{"compound": "NbHf₂TiO₈", "space_group": "Cmmm", "method": "optB88-vdW", "remark": "doubtful: it includes the strain energy of another functional's geometry", "formation energy [eV/atom]": -3.43}
{"compound": "ordered AgBTe₀.₂₅S₀.₂₅Se₁.₅", "space_group": "P1", "method": "r2SCAN", "formation energy [eV/atom]": -0.12}
{"compound": "Ag₄Au₃Mg₂", "space_group": "C2/m", "method": "PET-OMat-S (machine-learned potential)", "formation energy [eV/atom]": -0.29}
{"compound": "Co₈V", "space_group": "I4/mmm", "method": "PBEsol", "remark": "doubtful", "formation energy [eV/atom]": -0.04}